Compound, Symmetry, Theory, Result
Y3Mg3IrCuZn, "P-6, #174", r²SCAN, plasma frequency ωp 3.65 eV; RMS Fermi velocity 3.58 ×10⁵ m/s; electrical resistivity times electron MFP 15.0 ×10⁻¹⁶ Ω m²; lowest plasma frequency ωp 3.10 eV; maximum plasma frequency 4.55 eV; resistivity–mean free path product along the best axis 9.36 ×10⁻¹⁶ Ω m²
Ba4CaSn3O12, Im-3m, r²SCAN, modulus of the O atomic spin moment with SO coupling 0.16 μ_B; net spin moment with SOC 2.00 μB per formula unit
Na2NiVF7, "Imma, #74", r2SCAN+U, avg. spin mag. moment per Ni (own + induced) 2 μ_B; avg. spin mag. moment per V (own + induced) 2 μ_B
AmIBr, "Pnma, #62", r2SCAN+rVV10 shifted to the HSE06 gap, long-wavelength refractive index 2.27; ε_inf 5.15; refractive index at a wavelength of 589 nm 2.45; optical birefringence (λ → ∞) 0.028; birefringence value (Δn) at λ = 589 nm 0.057; direct optical absorption onset E_onset at 1 μm⁻¹ 2.24 eV
Ba2Pd3Ga4Sn, "P-4m2, #115", r²SCAN, lightness in the CIE L*a*b* color space 82; a* 0.00; CIE 1976 b* coordinate 10; C*ab 10
NaAgPb2Br6, R3, r2SCAN+rVV10, Ag–Br nearest-neighbor distance 2.81 angstrom; Na–Br nearest-neighbor distance 2.87 angstrom; Pb–Br nearest-neighbor distance 3.02 angstrom
Tl2CuMgCl5, "Cmc21, #36", r2SCAN+rVV10, volume per atom 24.9 Å³/atom
Ti6BeSb2, "P-62m, #189", r²SCAN, unscreened Drude ħω_p 2.24 eV; lowest bare plasma energy over all polarisations 1.41 eV; position of the lowest plasmon resonance 17.39 eV; αs (opaque sample) 46 %; visible light transmission (VLT) through a 10 nm film 25 %; width of the hyperbolic region 0.00 eV